WMoS₄ (tungsten molybdenum sulfide) (#38), (100) surface by band alignment (HSE06, as a correction to r2SCAN+rVV10) => limiting barrier from rutile TiO2 by HSE06 -2.69 eV, barrier for holes from rutile TiO2 by HSE06 -2.69 eV, barrier for electrons from rutile TiO2 by HSE06 at the most stable face 0.77 eV
(112̄0) Al₅Si₄C₄N₅ surface (#156) by band alignment (HSE06, as a correction to r2SCAN+rVV10) => limiting barrier from rutile TiO2 by HSE06 -3.49 eV, barrier for holes from rutile TiO2 by HSE06 -3.49 eV, barrier for electrons from rutile TiO2 by HSE06 at the most stable face 1.46 eV